Computed values

When ScNi4Cu2 [I4/mmm] is calculated with r²SCAN, the absolute value of the nuclear quadrupole coupling constant of nickel is 15.3 MHz, the Ni NQR frequency ν_NQR (highest line) is 7.74 MHz, the zz component of the Cu electric-field-gradient tensor in its principal axis system is -0.74 ×10²¹ V/m², the quadrupole asymmetry parameter for copper is 0.00, the absolute value of the nuclear quadrupole coupling constant of copper is 3.91 MHz and the Cu NQR frequency ν_NQR (highest line) is 1.96 MHz. We ran r²SCAN on monoclinic Ir2Zr6N [P21/c, monoclinic] and found that its 4d orbital population per Zr atom (occupied states) is 2.9, its centroid of the occupied Zr 4d PDOS (EF = 0) is -2.26 eV, its 5d orbital population per Ir atom (occupied states) is 7.9, its centroid of the occupied Ir 5d PDOS (EF = 0) is -3.46 eV, its 2p orbital population per N atom (occupied states) is 4.1 and its centroid of the occupied N 2p PDOS (EF = 0) is -4.96 eV.